Calculated properties

Compound; Space group; Case; Method; Remark; Result
antiparallel MgBr2/ZrSe2 heterobilayer (MgBr2 on top) in AbC CbA stacking; -; sites lettered from the bottom, anions in capitals, strained to a common lattice; HSE06-D3(BJ) on r²SCAN+rVV10 geometries; "not checked against measurements; sensitive to the layer spacing, which this method didn't relax"; stacking energy with respect to AbC AcB 92.74 meV per unit cell
a single Re adatom on bare tetragonal W2N(001), of the β-Mo2N type; -; -; r²SCAN+rVV10; "this method missed its lab check on barriers; the adatom is only metastable, as it can enter the surface; the adatom is metastable, as it's lower once it enters or rearranges the surface; functionals disagree on its spin; the slab's magnetism may be an artefact; the surface is metastable, as it has a lower form"; lowest-barrier direction's hop activation energy 1.322 eV
Ge dangling bond (backed by two Si and one Ge) with B in place of the Ge near the interface of SiO2 on relaxed Si0.5Ge0.5(001); -; 0.9 Å into the Si0.5Ge0.5 from interface 1; TASK; "one site in one model; the same calculation in HSE06 missed its lab check"; E(0/-1) − E_V, with E_V of Si0.5Ge0.5 0.37 eV
Ga2O3 in the amorphous state; -; "O atom (bonded to 4 Ga; to 3 Ga without the defect; 2.76 Å from the defect) at an O vacancy holding one H (charge -1; as H on metal; the missing O was bonded to 3 Ga; nearest metals Ga at 1.6 Å, Ga at 1.9 Å, Ga at 2.1 Å, Ga at 3.2 Å and Ga at 3.4 Å)"; HSE06 on r²SCAN geometries; "such values missed their lab check; a learned potential made the glass; metals trap two of the electrons"; C_Q(¹⁷O) 4.13 MHz
orthorhombic Hf0.5Zr0.5O2(100) on amorphous SiO2; -; "Zr atom (bonded to 6 O at 1.97 to 2.48 Å; 2.2 Å from the defect's centre; 1.5 Å into the orthorhombic Hf0.5Zr0.5O2 from the interface) at an O vacancy with added 2 H (charge +4; 0.7 Å into the amorphous SiO2 from the interface) in a stack"; r²SCAN ΔSCF on HSE06 geometries; "atoms' shifts narrowly missed their lab check; one small model of the interface; the alloy is an ordered stand-in; the passivant doesn't stay bonded at the defect; a final state kept from drawing electrons into an empty level"; Zr 3d chemical shift relative to the same atom in the absence of the defect 1.83 eV
amorphous HfO2 on single-layer MoS2; -; "S atom (bonded to 3 Mo at 2.35 to 2.36 Å; 3.2 Å from the defect's centre; 1.5 Å into the monolayer MoS2 from the other interface) at an S vacancy (charge 0; 1.5 Å into the monolayer MoS2 from the interface) in a stack"; HSE06 on HSE06+D3(BJ) geometries; one small model of the interface; ground-state IAO charge of S -0.14 e
alpha-alumina; No. 167; Ta(i) center, net spin 2 μB at charge -1 and 1 μB at charge -2, in a metastable form at charge -2; HISS + one-dimensional multiphonon theory with HSE06 coupling; "one charge is never the lowest (negative U); the spin is unsure; other routes probably dominate; such values missed their lab check badly, and real capture can be far faster"; electron capture cross-section σ_n at 300 K via direct multiphonon emission, defect charge q = -1 before capture 1.7e-19 cm²
amorphous In-Zn oxide (In:Zn = 1:1); -; "O atom (bonded to 2 In and 2 Zn; 3.21 Å from the defect) at an O vacancy with one H 4.6 Å away (charge -1; as H on metal; the missing O was bonded to 3 In and 1 Zn; the metals nearest to the vacant site are In at 1.7 Å, In at 2.3 Å, In at 2.5 Å, In at 2.5 Å and Zn at 3.5 Å)"; DFT (r2SCAN); "not checked against measurements; a learned potential made the glass; it may ionize in a larger cell; metals trap two of the electrons, and in HSE06 such forms are almost never as stable as charge +1; without the cell's charged background, about 0.2 eV higher per unit of positive charge; with the core hole its sign may differ"; "initial-state O 1s core-level binding energy shift relative to the O average in the defect-free film 0.62 eV; initial-state O 1s core-level binding energy shift relative to the same atom in the defect-free structure 0.14 eV"
isolated Cu adatom on Al(111) with 25% Ga in the top layer; -; -; r²SCAN+rVV10; "this method missed its lab check on metal adatoms; the adatom is metastable, as it's lower once it enters or rearranges the surface; the added element's arrangement is assumed"; adsorption energy referenced to the isolated gas-phase atom (negative if bound) -3.100 eV
reaction Ni(acac)2(g) + 3 N2H4(g) → Ni(s) + 6 HCN(g) + 4 CO(g) + 10 H2(g); -; acac: acetylacetonate; ωB97M-V with measured sublimation enthalpies; this method missed its lab check; ΔH(298 K) of reaction 9.20 eV
TiSi2O6 in the amorphous state; -; one N2 molecule, at one cell's lowest site, centred 3.07 Å from the nearest atom of the undisturbed glass, closest contact N to O 2.94 Å, at rest; r²SCAN+rVV10; a learned potential made the glass; "total Bader charge of the molecule -0.01 e; intramolecular bond length 1.112 Å; largest single-atom displacement of the glass network 0.10 Å; deformation energy of the glass 0.01 eV"
HfZrO4 (HZO); No. 7; (V(O)–La(Zr)) defect complex, on the O site with 1 Hf + 2 Zr neighbours at a mean 2.11 Å, net spin 0 μB at charge -1 and 1 μB at charge -2; DD-r²SCAN; one charge is never the lowest (negative U); "configuration-coordinate difference ΔQ between the q = -1 and q = -2 equilibrium geometries 2.31 amu^½ Å; ΔR_max between charge states -1 and -2 0.13 Å"
SiO2 on 4H-SiC(1-100); -; "O atom (bonded to 1 C at 1.45 Å and 1 Si at 1.64 Å with an angle of 124°; 3.1 Å from the defect's centre; 1.1 Å into the amorphous SiO2 from the interface) at interstitial H (charge 0; spin moment 1 μB; 0.1 Å into the 4H-SiC from the interface) in a stack"; HSE06 ΔSCF; "atoms' shifts narrowly missed their lab check; one small model of the interface; the mean of any spin-split line"; E_B − ⟨E_B⟩ for O 1s (average taken inside the amorphous SiO2 without the defect) -0.48 eV
Si(111), with one OH on each top Si atom, after replacing 7.8 OH per nm² by Cl; -; removal of one surface atom as SiCl(g), 1.15 nm² cell; HSE06//r²SCAN+rVV10; "not checked against measurements; an upper bound"; removal energy at the easiest site found, with any ligands taken from the surface 6.06 eV
the second intermediate in the aqueous cleavage of the Zr-O bond of Zr(OH)3-OZr(OH)3 (a cluster model of ZrO2) by H3PO4; -; "2 further explicit waters, etchant at 1 mol/L, a path on which the metal first binds the new group; at this point: with the bond whole and a new group other than water on the metal"; ωB97M-V/SMD//B3LYP-D4; -; "Wiberg bond order (WBO) of the zirconium–oxygen bond to the leaving group 0.55; IAO charge on the central Zr atom 1.82 e; partial charge on the leaving oxygen from intrinsic atomic orbital analysis -0.81 e"
Si2CN4; Aea2; Ag on Si's site; hybrid DFT (HSE06); -; "max. stable charge state q 2 e; lowest stable charge state -3 e"
wurtzite ZnO; P63mc; Cu on Zn's site next to Na on Zn's site, charge 0, spin 1, about Cs symmetry, nucleus: O with 1 Cu at 1.93 Å and 3 Zn at 1.99 to 2.02 Å, 1.93 Å from the atom with the most spin; r²SCAN on HSE06 geometries; -; "¹⁷O C_Q 1.24 MHz; net unpaired spin inside the atomic Voronoi polyhedron 0.105 electrons"
baddeleyite (zirconia); -; (Si(Zr)–C(O)) defect complex, charge -1, spin 1/2, on the O site with 4 Zr at a mean 2.21 Å, about C1 symmetry; hybrid DFT (HSE06); this charge is never the stable one; "N↑ − N↓ summed over all C atoms 0.72 electrons; N↑ − N↓ summed over all O atoms 0.17 electrons; N↑ − N↓ summed over all Si atoms 0.00 electrons; N↑ − N↓ summed over all Zr atoms 0.10 electrons"
Hf(MeCp)2(NH2) adsorbed on Hf/N-terminated HfN(100); -; -; RPBE//rev-vdW-DF2; the same calculation in rev-vdW-DF2 missed its lab check; formation energy relative to Hf(s), CH4(g), NH3(g) and H2(g) 12.65 eV
GaSb; F-43m; interstitial H at the Sb core of the 30° Shockley partial, Burgers vector 1/6⟨112⟩, line along ⟨110⟩, glide plane (111), core structure: glide set, with its core atoms paired along the line, one defect per 17.3 Å of line; HSE06 on r²SCAN geometries; "the same calculation in r2SCAN missed its lab check in Si; includes the potential of a charged line, which depends on the cell; an electronic state is unsure"; "defect–dislocation binding energy at E_F = E_V + 0.1 eV, positive for attraction 0.36 eV; defect–dislocation binding energy at E_F = E_V + 0.65 eV, positive for attraction 1.15 eV"
amorphous multicomponent oxide with In, Ga and Zn cations in a mole ratio of 4:1:1; -; "In atom (bonded to 6 O; 2.83 Å from the defect) at interstitial H (charge -1; as a hydroxyl; nearest metals Zn at 2.4 Å, In at 2.5 Å, Zn at 2.7 Å, In at 2.8 Å and In at 3.0 Å)"; DFT (r2SCAN); "not checked against measurements; a learned potential made the glass; it may ionize in a larger cell; metals trap two of the electrons, and in HSE06 such forms are almost never as stable as charge +1; without the cell's charged background, about 0.2 eV higher per unit of positive charge; with the core hole its sign may differ"; "initial-state In 1s core-level binding energy shift relative to the In average in the defect-free film 0.16 eV; initial-state In 1s core-level binding energy shift relative to the same atom in the defect-free structure 0.21 eV"
reactant complex of the gas-phase oxidative addition Ru(dmbd)(CO)2 + H2S → RuH(dmbd)(SH)(CO)2; -; "singlet; dmbd: 2,3-dimethylbutadiene"; ωB97X-D3(BJ); -; "molar entropy at 298 K and 1 bar referenced to the isolated reactants -156.4 J/(mol K); Σq_Hirshfeld (atoms of reactant 1) -0.18 e"
gaseous Sc(OH)(OEt)2; -; name: diethoxo(hydroxo)scandium; ωB97M-V//ωB97X-D3(BJ); -; cation energy change on optimisation from the neutral molecule's geometry -0.73 eV
4H-silicon carbide; -; Al(C) center, on the quasi-cubic site of C, net spin 0 μB at charge +5 and 1 μB at charge +4; hybrid DFT (HSE06); "it has rearranged away from the named sites; an unsure charge correction"; "trap level E_t − E_v (5+/4+) 0.04 eV; trap depth E_c − E_t (5+/4+) 3.10 eV"
B1-phase AlN with Be occupying 25% and Si occupying 25% of cation sites; -; stress-free, one quasi-random Al24Be12Si12N48 cell; DFT (r2SCAN); the same calculation in HSE06 missed its lab check; calculated VBM–CBM gap (counting any defect levels) 4.3 eV
reaction Co(tmeda)Cl2* → Co(CH3N(CH3)CH2CHN(CH3)CH3)Cl2* + H* on Si-terminated CoSi2(111) precovered with 16.1 Si per nm²; -; 1.49 nm² cell, tmeda: tetramethylethylenediamine; r²SCAN+rVV10//rev-vdW-DF2; "the same calculation in rev-vdW-DF2 missed its lab check on clean surfaces' barriers; the clean surface was searched harder than the layer; only an estimate, as no saddle converged; a reactant or product has no intact minimum; the clean surface's value is doubtful; it binds differently on the clean surface"; transition-state destabilisation relative to the clean surface, both energies referenced to the gas (positive = less stable) -0.02 eV
the aqueous cleavage of the Si-O bond of Si(OH)3-OSi(OH)2F (a cluster model of SiO2) by HF with H3O⁺; -; 3 further explicit waters, etchant at 1 mol/L, its parts already together, an alternative to the lowest path found, associative path; PBE0-D3(BJ)/SMD//B3LYP-D4; this method missed its lab check; largest free energy barrier at 25 °C measured from the reactants or any preceding minimum 61.4 kJ mol⁻¹
reaction AlH* → Al* + H* on Al-terminated D023-ZrAl3(110); -; -; r²SCAN+rVV10//rev-vdW-DF2; this method puts whole depositions too far uphill; reaction energy relative to isolated adsorbed species, without coadsorbate interactions -0.18 eV
Si2H6* → 2 SiH3* on acac-precovered Ir(111) (3.1 acac/nm²); -; 1.61 nm² cell, acac: acetylacetonate; optB88-vdW//rev-vdW-DF2; "the same calculation in rev-vdW-DF2 missed its lab check on clean surfaces' barriers; a bond is so stretched that an adsorbate may be little more than its pieces; the layer rearranges into a higher form than its reference, and a lower one may exist; the layer has a lower arrangement that the search missed; the search may have missed a lower arrangement of the layer; the path may rise further; only an estimate, as no saddle converged"; reverse activation energy relative to the separately adsorbed products 3.01 eV
MoP (molybdenum phosphide); No. 187; diffusion of interstitial B; r²SCAN+rVV10 on rescaled r²SCAN geometries; not checked against measurements; "activation energy for migration along [001] neglecting zero-point energy 0.84 eV; ZPE-corrected migration barrier in the [001] direction (ZPE from r2SCAN) 0.82 eV"
Si dangling bond back-bonded to three Si atoms near the Al2O3/Si(001) interface; -; 0.5 Å into the Si from interface 2, the lower (001) face of Si against Al2O3, total charge 0, reaction: Si-H + H2O → Si-OH + H2; r²SCAN + harmonic transition-state theory; "one path at one site in one model; the reactants have a lower arrangement; only H's modes are counted; no tunnelling; not checked against measurements"; "KIE (k_H/k_D) of the forward reaction at 125 °C 4.2; KIE (k_H/k_D) of the forward reaction at 400 °C 2.5"
uncovered, distorted (100) face of TaN in its cubic phase; -; Si atom (bonded to H and 3 Cl, and to Ta of the surface) of intact adsorbed SiHCl3, coverage 0.65 per nm²; r²SCAN+rVV10; "the thin slab distorts; the surface is metastable, as it has a lower form; partly dissociated, with a bond stretched by over 18%; at best metastable, as a reacted form is lower"; "bonded Si–H distance 1.49 Å; d_min(Si–Cl) 2.39 Å; max. Si-Cl bond distance 2.45 Å; length of the Si-Ta bond to the substrate 2.72 Å; vertical distance above the highest heavy atom of the adsorbate-free surface 1.9 Å"